First-principles data

(Ga, W) co-doped rutile TiO2 with 2 Ga and 1 W on Ti sites in 16 formula units, lowest-energy configuration found, zero stress, space group Fmm2 by r²SCAN+rVV10 (remark: not checked against measurements) -> fractional contribution of oxygen to the valence band edge 0.98, Ti contribution to the conduction band minimum 0.94, O contribution to the conduction band minimum 0.05
SrTiO3/SrZrO3 superlattice (perovskite structure, (001) orientation), 2 and 2 cation planes in turn, stress-free, space group Pmc21 by r²SCAN+rVV10 (remark: not checked against measurements) -> fractional contribution of oxygen to the valence band edge 0.97, Ti contribution to the conduction band minimum 0.84, O contribution to the conduction band minimum 0.12